When a surface Al atom (bonded to 5 O, and to C of the adsorbate; 1.6 Å below the adsorbate-free surface's top heavy atom) beside reacted AlMe3 (split into C2H6Al (on Al and O) and CH3 (on Al)) on hydroxylated α-Al2O3(1-102), with 4.1 terminal OH and 4.1 bridging OH per nm² (coverage 0.82 per nm²) is calculated with r²SCAN ΔSCF on r²SCAN+rVV10 geometries (remark: its lab check passed, but had no case like this; its calibration, in a metal, may not carry over; other products may be lower), the Al 2p3/2 core-level binding energy (CLBE, from the surface's pre-adsorption vacuum level, aligned to one measured peak) is 79.28 eV.